Task: estimate the vdW-DF3-opt2 result for the (100) surface of KAuBr3 [C2/m] (21.5 Å film) (remark: doubtful: it includes the strain energy of another functional's geometry).
Answer: surface energy σ 0.23 J m-2

Task: estimate the r2SCAN+SOC result for the (11-20) surface of MoAlN2 [P3m1] (6.0 Å film) (remark: doubtful: it includes the strain energy of another functional's geometry).
Answer: surface energy σ 1.26 J m-2

Q: What does HISS give for a (010)-oriented surface of strontium orthosilicate [Fddd, no. 70] (7.6-Å-thick slab) (remark: doubtful: it includes the strain energy of another functional's geometry)?
A: The surface energy σ is 1.21 J m-2.

Q: What does SevenNet-0 (machine-learned potential) give for a (100)-oriented surface of LiCe₂O₃H [Immm, no. 71] (5.2-Å-thick slab)?
A: The surface energy σ is 1.17 J m-2.